DFT results

[DFT-PBE] high quartz (silica): unit-cell parameter a = 5.107 angstrom, lattice parameter c = 5.588 angstrom, density = 2.371 g cm⁻³, mean nearest-neighbor separation = 1.623 angstrom, smallest first-neighbour distance of silicon = 1.623 angstrom, distance from Si to its farthest first-shell neighbor = 1.623 angstrom; vs lab value: a = 5.02, c = 5.48 Å (β-quartz, single crystal, high-temperature phase, stable above 573 C), density = 2.53 g/cm³ (β-quartz, high-temperature form)